{"formula": "Nb2W2S7Se", "sg": "P3m1, No. 156", "case": "Sb_{S} (site 7 of 7), 14.3% Sb", "xc": "GFN1-xTB (tight binding)", "remark": "doubtful: it relaxed to a cell whose proportions differ from the given one's by over 8%", "DOS near E_F (about ±0.4 eV) [states/eV per atom]": 0.593}
{"formula": "YZr3C2S2", "sg": "P3m1, No. 156", "xc": "HSEsol", "DOS near E_F (about ±0.4 eV) [states/eV per atom]": 0.249}
{"formula": "PdAl", "sg": "P213", "case": "Cu substituting for Al, 1 in 16", "xc": "r2SCAN+rVV10", "DOS near E_F (about ±0.4 eV) [states/eV per atom]": 0.320}
{"formula": "Hf3S2SeTe3", "sg": "Cm", "case": "Sc substituting for Hf (next to 2 S, 1 Se and 3 Te), 1 in 9", "xc": "HSEsol", "DOS near E_F (about ±0.4 eV) [states/eV per atom]": 0.122}